With MEAM (force field), we obtain for a Co5Ni(10-10) slab (P-62m) (d_slab = 7.4 Å) a surface energy σ of 2.04 J m-2.
Calculations on a neutral Bi-on-In antisite (site 2 of 2) in a sheet of Bi2In3SbTe9 (30-atom cell) with HISS yield a theoretical widest DOS gap near the Fermi level E_F of 0.979 eV and a theoretical highest occupied to lowest unoccupied eigenvalue gap of 0.979 eV.
Calculations on the (110) surface of Ti4CoAg (P4/mmm) (8.3 Å film) with MACE-MPA-0 (machine-learned potential) yield a surface energy σ of 1.69 J m-2.
Calculations on InGaNAs (Pmc21) with r2SCAN+D4 yield a mean atomic volume of 18.5 Å³/atom.